Calculated properties

Formula	Symmetry	Case	Method	Total spin moment ms of the cell [μ_B]	Largest on-site spin moment [μ_B]
InGaO3	R-3, no. 148	Zn_Ga, 1 out of 8	PBE	0.999	0.101